First-principles data

| crystal | symmetry | case | expt. | functional | result |
|---|---|---|---|---|---|
| YLuSi2O7 | C2 | under 6 GPa | - | DFT-HSE06 | theoretical lowest direct band-gap energy E_dir 6.724 eV |
| CoBr2 | - | two-dimensional crystal | - | rSCAN | E_vac − E_CBM 5.2 eV |
| LiZn2Pt | Fm-3m | - | - | SCAN | cell volume per atom 13 Å³ per atom |
| Pd | Fm-3m | - | melting point 1550 °C, or 1823 K (fcc) | DFT-PBEsol | density of states within about 0.2 eV of the Fermi energy 2.138 states/eV per atom; Fermi-surface average of v_F 2.964 10⁵ m/s; melting point 1797 K |